r2SCAN meta-GGA run on Ca2PdSi (Amm2) finished: volume per atom = 24.8 Å³ per atom